Calculated properties

rhombohedral YOF (R-3m), interstitial Cr; HSE06 hybrid DFT; Cr–O nearest-neighbour bond length for charge +4: 1.89 Å; Cr–O nearest-neighbour bond length for charge +3: 2.04 Å; Cr–O nearest-neighbour bond length for charge +2: 2.00 Å; Cr–O nearest-neighbour bond length for charge +1: 2.21 Å; Cr–O nearest-neighbour bond length for charge 0: 2.21 Å; Cr–O nearest-neighbour bond length for charge -1: 2.20 Å
Y3Al5O12 garnet, Cr at the Al position, 16a site, CN = 6 (O), d_avg = 1.92 Å; DD-RSH-CAM; Cr–O nearest-neighbour bond length for charge -1: 2.04 Å; displacement of Cr from the lattice site in charge state -1: 0.00 Å